DFT results

We ran OFR2 on FeCoB2 (Pmc2_1, no. 26) and found that its calculated E_g is 0.0 eV.

We ran sX-LDA on RbNbI6 (R-3) and found that its calculated E_g is 1.0 eV.

We ran DFT-HSE06 on BaSr5S2Te2Se2 (Pm) and found that its calculated E_g is 2.7 eV.

We ran DFT-PBEsol on the (0001) ScPd2In2 surface (P-3m1, no. 164) (5.5 Å slab) and found that its calculated E_g is 0.0 eV.

We ran HISS on Pt4Au (C2/m, no. 12) and found that its calculated E_g is 0.0 eV.

We ran DFT-PBEsol on the (10-11) hexagonal La2O3 surface (11.8 Å slab) and found that its calculated E_g is 1.1 eV. Experimentally, bulk La2O3 (P-3m1) has a band gap of 6.0 eV (indirect, approximate).

When a sheet of SbTeBr (P3m1) (5 layers) is calculated with HSE06+D3(BJ), the calculated E_g is 0.0 eV.

We ran DFT-HSE06 on InGaBi2 (C2/m) and found that its calculated E_g is 0.0 eV.

When the (100) SrV3O8 surface (C2/m, no. 12) (12.9 Å slab) is calculated with DFT-r2SCAN, the calculated E_g is 0.3 eV.

We ran DFT-HSE06 on the (11-20) Ti2InN surface (R3m, no. 160) (6.1 Å slab) and found that its calculated E_g is 0.0 eV. Experimentally, bulk Ti2InN (Cr2AlC type, P63/mmc) has a band gap of 0 eV (a metal, no gap).

We ran DFT-r2SCAN on the (001) Pd4Te surface (P-42_1c, no. 114) (11.5 Å slab) and found that its calculated E_g is 0.0 eV.

We ran DFT-HSE06 on the (100) LaAu2Ag2 surface (I4/mmm, no. 139) (4.0 Å slab) and found that its calculated E_g is 0.0 eV.

When the (100) Ba2SnBi2 surface (P4/mbm, no. 127) (16.8 Å slab) is calculated with MGGAC, the calculated E_g is 0.0 eV.

When the (010) surface of CaMg2Rh (Pnma) (11.7 Å film) is calculated with HISS, the calculated E_g is 0.0 eV.

When Pd2AuBi (Fm-3m, no. 225) is calculated with DFT-PBEsol, the calculated E_g is 0.0 eV.

When Zr2Ni3 (Cmce, no. 64) is calculated with DFT-HSE06, the calculated E_g is 0.0 eV.

We ran DFT-HSE06 on ZnCdGe2As4 (P1, no. 1) and found that its calculated E_g is 0.7 eV.

When Ta4Nb (I4/m, no. 87) is calculated with DFT-HSE06, the calculated E_g is 0.0 eV.

When the (11-20) Sc4Zn3Al surface (R-3m, no. 166) (9.4 Å slab) is calculated with DFT-HSE06, the calculated E_g is 0.0 eV.

We ran HSE12s on CdGa4P4Se (Cm) and found that its calculated E_g is 2.2 eV.

When the (001) IrCo4 surface (I4/mmm, no. 139) (8.5 Å slab) is calculated with DFT-PBEsol, the calculated E_g is 0.0 eV.

We ran HISS+SOC on a (10-10) slab of InBiO2 (thickness ≈ 9 Å, indices referred to the ordered cell) and found that its calculated E_g is 0.0 eV.

We ran DFT-HSE06 on SrNi2Ge2 (Fmmm, no. 69) and found that its calculated E_g is 0.0 eV. When SrNi2Ge2 (ThCr2Si2 type, I4/mmm) is measured, the band gap is 0 eV (a metal, no gap).

When the (001) surface of Ti5Se4 (I4/m) (3.4 Å film) is calculated with DFT-HSE06 (remark: doubtful: the gap is so narrow that the bands may be crossed or inverted), the calculated E_g is 0.1 eV.